| Formula | Symmetry | System | Functional | Remark | Electron effective mass m* [mₑ] |
|---|---|---|---|---|---|
| TiSi2C3 | P3m1 | - | GGA-PBEsol | - | 0.87 |
| Na4SSe | P4/mmm | +2% biaxial strain in the (001) plane, other dimensions held | GGA-PBEsol | - | 0.25 |
| MgCd3S4 | R3m | +0.8% uniaxial strain along [0001] | GGA-PBE | doubtful: the differences between the cells may be largely numerical noise or rounding | 0.17 |
| ZnSnGe2O7 | C2 | - | DFT-LDA | - | 0.25 |
| BaSrHf2O6 | Pmm2 | +1% biaxial strain in the (100) plane | GGA-PBEsol | - | 0.47 |
| KBiSn2O6 | Amm2 | -1% uniaxial strain along [010] | DFT-LDA | - | 0.30 |
| Al3AsSb2 | P3m1 | - | revTPSS | - | 0.12 |
| PbCdS2 | R-3m | - | GGA-PBEsol | - | 0.23 |